## Sr4AgPSe2 (space group Cmmm)
r2SCAN results
volume: 31.8 Å³/atom

## Ba3MoO6 (space group R-3, no. 148)
a learned potential, which relaxed it where DFT didn't results
volume, as a learned potential alone relaxes it: 18.03 Å³ per atom
formation energy, as a learned potential alone relaxes it: -2.762 eV per atom
energy above rivals, as a learned potential alone relaxes it: 78 meV per atom

## Ruddlesden-Popper Sr4Fe3O10
r2SCAN results
energy of formation: -2.39 eV/atom

## KNiRuF6 (space group P1)
a test of r²SCAN's magnetic order (no splitting calculated) results
mean altermagnetic splitting in HSE06: 0.000 eV

## NaCaScO3 (space group C2, no. 5)
r2SCAN results
density: 3.56 g/cm³
energy above competing phases: 30 meV/atom
cohesive energy: 5.74 eV/atom

## LaTh2PS4 (space group Pna21, no. 33)
r²SCAN+rVV10 results
mass that the first step gives off as S: 2.1 %

## Hg2ZnSe2Cl2 (space group I212121, no. 24)
PBE results
net moment: 0.00 μB/atom

## Rb2Cd(CO3)2 (space group R-3m, no. 166)
r2SCAN results
net moment: 0.00 μB/atom

## Zr3SbH (space group P63/mmc, no. 194)
r2SCAN results
energy of formation: -0.48 eV/atom

## Cs2AuSbCl6 (space group Fm-3m)
r²SCAN+rVV10 results
volume: 29.8 Å³/atom

## LiTlO2 (space group P41212)
r2SCAN results
energy of formation: -1.23 eV/atom

## NaTlW2O8 (space group I-4)
r2SCAN results
density: 8.04 g/cm³
energy above competing phases: 49 meV/atom
cohesive energy: 5.47 eV/atom

## orthorhombic perovskite NaMnF3
r²SCAN+U results
largest altermagnetic splitting: 0.02 eV
mean altermagnetic splitting: 0.002 eV
lead of the best altermagnetic order over the best other: 3.3 meV per magnetic atom

## Na2NiRuO6 (space group P21/c, no. 14)
r²SCAN+U results
volume: 10.6 Å³/atom

## CsAu2Sb (space group P4/nmm)
r²SCAN+rVV10 results
energy of formation: -0.32 eV/atom

## AgCrSi2O6 (space group C2/c, no. 15)
r2SCAN results
density: 4.77 g/cm³
energy above competing phases: 70 meV/atom
cohesive energy: 5.68 eV/atom